Calculated properties

Calculations on Cu2MgGeTe4 (space group I-4) (temperature: 300) with Boltzmann equation in r²SCAN+rVV10 yield an average lattice thermal conductivity at 300 K (r2SCAN+rVV10) of 5.46 W m⁻¹ K⁻¹, a lattice thermal conductivity along the least conductive direction at 300 K (BTE, r2SCAN) of 5.19 W m⁻¹ K⁻¹, a κ_L,max/κ_L,min at 300 K (r2SCAN, BTE) of 1.08, an average phonon broadening relative to mode frequency at 300 K from the BTE with the r2SCAN functional of 1.61 % and a wave-like tunneling fraction of the lattice thermal conductivity at 300 K from the Boltzmann transport equation with r2SCAN of 1.14 %.

Calculations on ZnBeTe₂ (space group I4̄2d) (temperature: 300) with Boltzmann equation in r²SCAN+rVV10 yield an average lattice thermal conductivity at 300 K (r2SCAN+rVV10) of 16.7 W m⁻¹ K⁻¹, a lattice thermal conductivity along the least conductive direction at 300 K (BTE, r2SCAN) of 15.87 W m⁻¹ K⁻¹, a κ_L,max/κ_L,min at 300 K (r2SCAN, BTE) of 1.08, an average phonon broadening relative to mode frequency at 300 K from the BTE with the r2SCAN functional of 0.51 % and a wave-like tunneling fraction of the lattice thermal conductivity at 300 K from the Boltzmann transport equation with r2SCAN of 0.85 %.